We ran r2SCAN on oxygen vacancy near the a-La₂O₃/a-SiO₂ interface (z = 3.1 Å into amorphous La₂O₃, with z = 0 at interface 1) (remark: one site in one model; the glass itself may hold the carrier; a lower structure may be missing; the same calculation in HSE06 missed its lab check) and found that its Et − Ev (+2/+1), a-La₂O₃ is 3.06 eV.